Simulation summary

Calculations on ordered SnS0.5Se1.5 (No. 8) (Cm ordered phase, 46% dissimilar pairs) with SevenNet-l3i5+D3(BJ) (machine-learned potential) yield an energy relative to the Cm order with 50% unlike pairs of 0.610 meV/atom.
Calculations on BaMg2AsBi (No. 8) (Cm ordered phase, 61% dissimilar pairs) with DFT-PBEsol yield an energy relative to the Cm order with 50% unlike pairs of -7.774 meV/atom and a hole mass (harmonic mean over directions) of 0.180 m_e.
With DFT-HSE06, we obtain for Cu2ZnSiS3Te (No. 1) (remark: doubtful: it includes the strain energy of another functional's geometry) an energy relative to the Cm order with 50% unlike pairs of 7.984 meV/atom.
Calculations on Cu2ZnGeTe3Se (No. 8) (P1 ordered phase, 50% dissimilar pairs) with BEEF-vdW (remark: doubtful: it includes the strain energy of another functional's geometry) yield an energy relative to the Cm order with 50% unlike pairs of -0.072 meV/atom.
Calculations on Ti4CoNi3 (No. 8) (Cm ordered phase, 25% dissimilar pairs) with DFT-HSE06 (remark: doubtful: it includes the strain energy of another functional's geometry) yield an energy relative to the Cm order with 50% unlike pairs of -11.17 meV/atom.